aqueous conversion of [Bi(C2H8NO)(OH)(H2O)5]³⁺ (distorted pentagonal bipyramidal, singlet, ligand bound by 1 alcohol OH, protonated at amine N and coordinated alcohol O) to [Bi(C2H8NO)(OH)(H2O)4]³⁺ (pentagonal pyramidal, singlet, ligand bound by 1 alcohol OH, protonated at amine N and coordinated alcohol O), balanced by liquid water; ligand, in any protonation state: ethanolamine by PBE0-D3(BJ)/SMD//B3LYP-D4 with no outer waters (remark: not checked against measurements) -> standard free energy change ΔG° at 25 °C -4.0 kJ mol⁻¹
aqueous conversion of [Al(C3H7NO2)(OH)(H2O)4]²⁺ (octahedral, singlet, ligand bound by 1 carboxyl O, protonated at amine N) to [Al(C3H6NO2)(H2O)4]²⁺ (octahedral, singlet, ligand bound by 1 amine N and 1 carboxyl O), balanced by liquid water; ligand, in any protonation state: L-alaninate by PBE0-D3(BJ)/SMD//B3LYP-D4 with no outer waters (remark: not checked against measurements) -> standard free energy change ΔG° at 25 °C -3.8 kJ mol⁻¹
aqueous conversion of [Ti(C2H4NO2)(OH)3(H2O)] (distorted octahedral, singlet, ligand bound by 1 amine N and 1 carboxyl O) to [Ti(C2H4NO2)(OH)3] (trigonal bipyramidal, singlet, ligand bound by 1 amine N and 1 carboxyl O), balanced by liquid water; ligand, in any protonation state: glycinate by PBE0-D3(BJ)/SMD//B3LYP-D4 with no outer waters (remark: not checked against measurements) -> standard free energy change ΔG° at 25 °C 5.0 kJ mol⁻¹
aqueous conversion of [Cu(C4H5NO4)(H2O)3] (octahedral, doublet, ligand bound by 1 amine N and 2 carboxyl O) to [Cu(C4H5NO4)(H2O)2] (square pyramidal, doublet, ligand bound by 1 amine N and 2 carboxyl O), balanced by liquid water; ligand, in any protonation state: iminodiacetate by r2SCAN-D4/SMD//B3LYP-D4 with no outer waters (remark: not checked against measurements) -> standard free energy change ΔG° at 25 °C -6.1 kJ mol⁻¹